Calculated properties

Task: estimate the HSE06 on r²SCAN geometries result for an O atom (bonded to 3 Ga; 2.00 Å from the defect) at an O vacancy (charge +2; the missing O was bonded to 3 Ga; nearest metals Ga at 2.2 Å, Ga at 2.4 Å, Ga at 2.5 Å, Ga at 2.5 Å and Ga at 2.8 Å) in amorphous ternary oxide containing gallium and zinc in a mole ratio of 5 to 1 (remark: such values missed their lab check; a learned potential made the glass; includes a lasting rearrangement of the glass).
Answer: ¹⁷O NMR quadrupolar coupling parameter C_Q 5.84 MHz